compound  symmetry  method  ΔH_f [eV per atom]
Cu2Sc2Ge4O13  P21/m  r²SCAN+U  -2.2